Simulation summary

crystal  system  method  remark  core-level Cu 2p3/2 binding energy (from the Fermi level, calibrated to one measured line) [eV]  core-level Cu 2p3/2 binding-energy shift (relative to the substrate's own line) [eV]
clean Cu(111)  surface Cu atom (bonded to 9 Cu, and to Zr of the adsorbate; 0.3 Å below the adsorbate-free surface's top heavy atom) beside intact adsorbed ZrCl4, at a coverage of 1.14/nm²  PBEsol ΔSCF on r2SCAN+rVV10 geometries  its lab check passed, but had no case like this  933.32  0.51